Computed values

Na2CuSbS4 (Pmm2) by PET-OMat-S (machine-learned potential) => cell volume per atom 25.8 Å³/atom